Computed values

According to r²SCAN, La on Al's site next to Si on Al's site in α-Al2O3 (space group R-3c) (in its lowest form at each charge) (remark: the pair may not be bound; the supercell may bias an open shell's anisotropy; not checked against measurements) has a slope of the formation energy with tensile biaxial strain in the (001) plane (charge +2, Fermi level at the valence band top) of -330 meV/%, a slope of the formation energy with tensile strain under uniaxial stress along [100] (charge +2, Fermi level at the valence band top, minimum over orientations) of -125 meV/% and a slope of the formation energy with tensile strain under uniaxial stress along [100] (charge +2, Fermi level at the valence band top, maximum over orientations) of -102 meV/%.
At the ωB97M-V//ωB97X-D3(BJ) level, the vapor-phase conversion of RuF5 and SiCl4 into RuClF4 and SiCl3F by exchange of ligands shows a Eckart tunneling factor at the highest transition state (100 °C) of 1, a Eckart tunneling factor at the highest transition state (200 °C) of 1, a Eckart tunneling factor at the highest transition state (300 °C) of 1 and a Eckart tunneling factor at the highest transition state (400 °C) of 1.